Within DFT (PBEsol), the (110) surface of NiAg (Pm-3m) (4.2 Å film) (remark: doubtful) is found to have a spin polarisation near the Fermi level of -77.25 %.

Within DFT (PBEsol), Pd₃Zn (P6₃/mmc) is found to have a density of states within about 0.2 eV of the Fermi level of 1.096 states/eV per atom.

Within DFT (PBEsol), the (010) surface plane of dinickel silicide (Ni₂Si) (Pnma) (t_film = 7.4 Å) is found to have a surface energy of 2.3 J/m².

Silicon at a substitutional site in diamond (carbon) (substituted fraction x = 1/54) was studied in DFT (PBE), where its calculated widest gap near the Fermi level equals 3.955 eV and its calculated gap between filled and empty levels equals 3.955 eV. When undoped C (diamond, Fd-3m) is measured, the band gap is 5.4 eV (298 K).

B₃P₂N (Cmc2₁) was studied in GFN1-xTB (tight binding), where its hole mass (harmonic mean over directions) equals 0.565 m_e, its shear modulus (Hill average) equals 182.0 GPa, its Young's modulus (Hill average) equals 425.3 GPa, its highest zone-centre vibration of the computed cell equals 901.5 cm⁻¹, its energy of mixing from BN and BP in the P63mc structure equals 215.2 meV/atom and its Poisson's ratio (Hill average) equals 0.169.

WC-type niobium mononitride (biaxially strained by -0.8% in the (0001) plane) was studied in DFT (PBE), where its density of states within about 0.4 eV of the Fermi level equals 0.121 states/eV per atom.

Within RPBE, Al₅InN₆ (P31m) (remark: doubtful: it includes the strain energy of another functional's geometry) is found to have an energy of mixing from AlN and InN in the P63mc structure of 24.19 meV/atom.

Within HSE06@PBE, GaAlN2 (P4/mmm) is found to have a calculated band gap of 2.4 eV.

Within DFT-LDA, a neutral phosphorus self-interstitial in ordered In₀.₅Ga₀.₅P (Cm) (36-atom supercell, elemental reference states) (remark: doubtful: it includes the strain energy of another functional's geometry) is found to have a formation energy of 2.0 eV.

Within DFT (PBE), ordered Hf₀.₅Ti₀.₅O₂ (001) (P2/c) (t_film = 10.2 Å) is found to have an ionization potential of 6.1 eV.

Within DFT (PBE), Ca2Cd2SbAsI2 (Fmm2) is found to have a density of 3.700 g/cm³, a mean distance to the nearest neighbour of 2.804 Å, a lattice constant a of 9.630 Å, a lattice constant b of 10.37 Å, a lattice constant c of 13.59 Å and a mean distance from As to its 4 nearest neighbours of 2.721 Å.

A neutral Nb vacancy (site 2 of 2) in Hf3TaNb2N6 (P3m1) (48-atom cell, from the pure elements) was studied in PET-OMat-S (machine-learned potential), where its formation energy equals 1.3 eV.

Within DFT (PBEsol), PTaC₂ (R3m) is found to have a formation energy of 0.3 eV per atom.

Within MACE-MPA-0 (machine-learned potential), FeNi₂ (110) (Pmmm) (t_film = 6.0 Å) is found to have a surface energy of 2.1 J/m².

Within DFT (PBEsol), BiRuO₃ (R3c) (remark: doubtful) is found to have a density of states within about 0.4 eV of the Fermi level of 0.578 states/eV per atom.

Within DFT (PBEsol), HfZrTiN₃ (010) (Imm2) (t_film = 4.4 Å) is found to have a surface energy of 1.6 J/m².